Calculated properties

gaseous SnCl3(NMe2)⁻, doublet, anion of: trichloro(dimethylamido)tin | ωB97X-D3(BJ) | Hirshfeld spin population on the dimethylamido ligand 0.06